Calculated properties

| formula | system | functional | remark | EC − EF at the interface that the polarisation points away from [eV] | electron SBH at the interface on the head side of the polarization vector [eV] | hole barrier height for polarization directed away from the interface [eV] | Schottky barrier for holes ΦBp (P toward the contact) [eV] |
|---|---|---|---|---|---|---|---|
| shorted MIM capacitor with a wurtzite Al₀.₆₇Sc₀.₃₃N(0001) dielectric and Mo(110) electrodes | 8 cation planes thick, ordered alloy with zigzag chains of the rarer cation, bcc Mo strained to fit the film, abrupt single-domain model, with W in place of the metal of the electrode's first plane at its top interface, polarized toward the top interface | PBEsol on r2SCAN+rVV10 geometries | the same calculation in HSE06 missed its lab check | 0.85 | 1.23 | 2.02 | 1.64 |